DFT results

Formula, Symmetry, System, Method, Remark, Result, lab value
TaBa2NO3, Cmcm, -, DD-r2SCANH, -, theoretical band gap 2.5 eV, -
AgMgCsSe2, Cmme, -, HSE06 hybrid DFT, -, theoretical band gap 3.1 eV, -
AlTaTi6C4, P-6m2, -, HISS, -, theoretical band gap 0.0 eV, -
Nb2Ta2CN, P3m1, -, r2SCAN meta-GGA, -, lowest q = 0 optical phonon frequency ν_opt (minus sign if imaginary) 73.13 1/cm, -
Ga2Al2NAs3, Cm, -, PET-OMAD-S (machine-learned potential), -, lowest q = 0 optical phonon frequency ν_opt (minus sign if imaginary) 62.76 1/cm, -
BiLuO3, R-3, under an applied pressure of 4 GPa, r2SCAN meta-GGA, without LO-TO splitting, highest Γ-point phonon frequency 585 1/cm, -
Mg2SrH6, P4/mmm, -, r2SCAN meta-GGA, -, lattice parameter a 3.782 Å; lattice parameter c 7.983 Å; D_calc 2.069 g cm⁻³; average nearest-neighbor distance ⟨dNN⟩ 1.994 Å; minimum first-shell distance around Sr 2.547 Å; maximum first-shell Sr–neighbour separation r_max 2.674 Å, -
PtRu3Sc2, R-3m, -, SevenNet-0 (machine-learned potential), -, formation energy per atom -0.6 eV/atom, -
Sc5YN6, P-3m1, -, BEEF-vdW, doubtful: the gap is so narrow that the bands may be crossed or inverted, theoretical minimum vertical band gap 0.893 eV, -
PtS, P42/mmc, -, HISS, -, theoretical band gap 2.3 eV, "optical gap = 0.8 eV (300 K, direct)"
Pb3Mg2S4Se, R3m, -, PET-OMAD-S (machine-learned potential), -, cell volume per atom 29 A^3/atom, -
Sn2La6ON, Fm-3m, -, HSE12s, -, density of states within about 0.4 eV of the Fermi energy 0.665 states/eV per atom; shear modulus (VRH average) 43.26 GPa; modulus of elasticity (Hill average) 109.1 GPa; highest Gamma-point phonon wavenumber of the calculated cell 361.1 1/cm; formation energy referenced to the Pm-3m phases of La3SnO and La3SnN -16.88 meV per atom; ν (Hill average) 0.261, -
HfNbC2, R3m, on the lattice of TiNbC2, HSE06 hybrid DFT, -, theoretical band gap 0.0 eV, -
Au2Ca, Imma, -, DFT (PBEsol), without LO-TO splitting, highest Γ-point phonon frequency 204 1/cm, -
Mn3Si, P4/mmm, -, DFT-LDA, -, formation energy per atom -0.3 eV/atom, "Mn3Si (Fm-3m): formation enthalpy = -137 kJ/mol, or -0.356 eV/atom (298 K)"
IrV8, I4/mmm, -, TM, -, cell volume per atom 13 A^3/atom, -
ScBiAl2O6, R3, -, DFT (PBEsol), -, cell volume per atom 10 A^3/atom, -
Zn2PBr, I-42d, uniaxial [001] strain of -0.5%, r2SCAN meta-GGA, -, total (electronic + ionic) dielectric constant 13, -
PtSnNbS6, P3m1, -, rVV10, -, C33 39.82 GPa; C44 13.52 GPa; ν (Hill average) 0.253, -
CrB-type VB, -, -, DFT (PBEsol), -, density of states within about 0.2 eV of the Fermi energy 0.304 states/eV per atom; average Fermi velocity 4.035 10⁵ m/s; ħω_p (directional average) 4.156 eV; (ρλ)_avg over directions 12.88 10⁻¹⁶ Ω m², -
MgMnCo2, P4/mmm, -0.75% biaxial strain in the (001) plane, HSE06 hybrid DFT, doubtful: it relaxed to a cell whose proportions differ from the given one's by over 8%, theoretical band gap 0.0 eV, -
Al2Ni2Co4NbTi3, Cm, -, SG4, -, density of states within about 0.4 eV of the Fermi energy 0.900 states/eV per atom, -
CaPN, P21/m, -, r2SCAN meta-GGA, -, lowest q = 0 optical phonon frequency ν_opt (minus sign if imaginary) 118.4 1/cm, -
ordered Sc0.6Al0.4N, R-3m, +1% biaxial strain parallel to (0001), CHGNet 0.3.0+D3(BJ) (machine-learned potential), without LO-TO splitting, highest Γ-point phonon frequency 714 1/cm, -
ordered Sn0.375Ge0.375Si0.25, P3m1, -, MACE-MPA-0 (machine-learned potential), -, C44 19.82 GPa; ν (Hill average) 0.324; Vickers hardness predicted by an empirical model 3.506 GPa; longitudinal sound speed in the polycrystalline material 4.267 km s⁻¹; S-wave velocity of the polycrystalline material 2.178 km s⁻¹; Debye temperature (elastic) 243.0 K, -
WHfS2Te2, P-6m2, -, r2SCAN+rVV10, -, lowest q = 0 optical phonon frequency ν_opt (minus sign if imaginary) 21.66 1/cm, -
ordered Ga0.875Al0.125S, P3m1, "+1% [11-20] uniaxial strain, lateral dimensions fixed", r2SCAN+rVV10, -, strain energy Es 0.815 meV per atom; axial stress under uniaxial loading (tensile positive) 1.200 GPa, -
ordered Pd4Sn0.5Ge0.5, C2/m, -, BEEF-vdW, -, density of states within about 0.2 eV of the Fermi energy 0.442 states/eV per atom, -
SnCdPb2Te4, R3m, uniaxial [0001] strain of +2%, r2SCAN meta-GGA, -, lowest q = 0 optical phonon frequency ν_opt (minus sign if imaginary) 30.13 1/cm, -
CuLi2RbSe2, I4mm, -, DFT (PBEsol), -, cell volume per atom 24 A^3/atom, -
Cd2B, P-3m1, -, r2SCAN+SOC, -, density of states within about 0.2 eV of the Fermi energy 0.284 states/eV per atom, -
In3GaN4, R3m, -, PET-OMat-S (machine-learned potential), -, formation energy per atom 0.0 eV/atom, -